* BiOS in P2: r2SCAN+rVV10 density 7.25 g/cm³, energy above competing phases 37 meV/atom, cohesive energy 3.79 eV/atom
* Ca3NbO5 in P2_1/c: r²SCAN energy above competing phases 72 meV/atom, cohesive energy 6.09 eV/atom
* Th2FeRuC2H2 in Pmmm, double counting: fixed, bands: r2scan, kelvin: 600: r2SCAN+DMFT at 600 K with a fixed double counting, paramagnetic paramagnet's gap by DMFT 0.0 eV, paramagnet's largest lasting local moment along one axis by DMFT 0.85 μB, largest instantaneous local moment along one axis by DMFT 1.93 μB
* Mg2HgCdTe4 in R3m, (11-23)-oriented surface: r2SCAN+rVV10 surface energy 0.5 J/m2